Calculated properties

With r2SCAN+U+rVV10, we obtain for Cu3FeGaRh3O9 (P3m1) a ΔE vs. competing phases of 30 meV/atom.
With r2SCAN+rVV10, we obtain for tetragonal beryllium titanium nitride BeTiN2 (P-4m2) a ΔE vs. competing phases of 173 meV/atom.